DFT results

strontium lutetium oxide (SrLu2O4) (#62), (1 0 0) surface plane by r2SCAN meta-GGA => surface energy 1.25 J/m2
calcium zinc oxide (Ca5ZnO6) (#5), (0 1 0) surface plane by r²SCAN+rVV10 => surface energy 0.92 J/m2
sodium vanadium oxide (NaV3O7) (#5), (0 1 0) surface plane by r2SCAN meta-GGA (remark: may be polar) => surface energy 0.72 J/m2
perovskite-type TmRh3B(3 1 0) slab by r2SCAN meta-GGA => surface energy 2.43 J/m2
Pr2MgSi2 (P4/mbm), (210) surface by r2SCAN meta-GGA => surface energy 1.28 J/m2
indium titanium oxide (In2Ti2O7) (#12), (1 1 0) surface plane by r2SCAN meta-GGA => surface energy 1.09 J/m2
potassium cadmium telluride (K2CdTe2) (#72), (1 2 0) surface plane by r²SCAN+rVV10 => surface energy 0.30 J/m2
Sc2AsS(10-10) slab (#194) by r2SCAN meta-GGA => surface energy 0.92 J/m2
TaPd6Ag intermetallic (#123), (0 0 1) surface plane by r2SCAN meta-GGA => surface energy 1.41 J/m2
Ta2CSe2 (P3m1), (11-20) surface by vdW-DF-cx => surface energy 1.68 J/m2
A15 Nb3Ir(3 1 0) slab by r²SCAN+rVV10 => surface energy 3.16 J/m2
RbAuSn3 intermetallic (#107), (1 0 3) surface plane by r2SCAN meta-GGA => surface energy 0.41 J/m2
NaNi2Al intermetallic (#194), (0001) surface plane, spin polarization neglected by r2SCAN meta-GGA => surface energy 0.57 J/m2
LaMgAl4 (P6/mmm), (10-11) surface by r2SCAN meta-GGA => surface energy 1.11 J/m2
γ2-Mn5Al8 (R3m), (01-12) surface by r2SCAN meta-GGA => surface energy 1.59 J/m2
scheelite-type HfGeO4(0 0 1) slab by r²SCAN+rVV10 => surface energy 1.44 J/m2